{"formula": "SrCa2(PO4)2", "sg": "No. 166", "xc": "a fit to the RPA's screening (on r2SCAN's bands)", "screening wavenumber [Å⁻¹]": 1.48}